Calculated properties

When tetragonal Tl$_{2}$MnSnTe$_{4}$ (I$\bar{4}$2m, tetragonal) is calculated with LDA, the maximum atom-resolved spin moment is 4.304 μB.
When CaVZnF6 (P312) (+3.6% biaxial strain in the (0001) plane) is calculated with HSE06, the maximum atom-resolved spin moment is 2.464 μB, the energy difference ΔE with respect to the unstrained lattice is 10.74 meV atom⁻¹ and the average in-plane stress (tensile positive) is 3.605 GPa.
We ran HSEsol on hexagonal TiWS$_{2}$Te$_{2}$ (P$\bar{6}$m2, hexagonal) (+2% uniaxial strain along [11-20]) and found that its maximum atom-resolved spin moment is 0.090 μB.
We ran HSE06 on monoclinic LiReCl$_{6}$ (C2/m, monoclinic) and found that its maximum atom-resolved spin moment is 1.423 μB.